Calculated properties

| crystal | system | functional | remark | electric quadrupole coupling constant C_Q of the O-17 nucleus [MHz] | EFG asymmetry parameter η |
|---|---|---|---|---|---|
| a-InGaZnO₄ (cooling rate 3 K/ps) | O atom (bonded to 2 In and 1 Ga at 1.83 to 2.11 Å), non-defective cell, melt-quench realization 1 | r²SCAN | such values missed their lab check; a learned potential made the glass | 5.45 | 0.49 |